Formula, Space group, System, Method, Remark, Work function Φ [eV]
tetragonal MnAg3Se4(100) slab, I-42m, 5.8 Å thick, AM05, -, 5.07
Ti4InGeC2, P-6m2, "(11-20) surface, 7.7 Å film", r2SCAN+SOC, -, 3.43
NbWMo4, Cmm2, "(100) surface, 6.3 Å film", r2SCAN+SOC, -, 3.87
In4Se3S, -, "Cl substituting for Se (site 3 of 3) in a sheet, 1 in 12", r2SCAN+D3(BJ), doubtful, 4.06